DFT results

- CsHg2GaSe4, (001) film, roughly 9 angstroms thick, using the ordered phase's crystallographic axes, outermost mercury atoms replaced by zinc: vdW-DF E_vac − E_CBM 3.6 eV
- Mg9InSn2 [P4/mmm]: optB86b-vdW (remark: doubtful) mean density of states in a window of roughly ±0.4 eV centred on E_F 0.363 states/eV per atom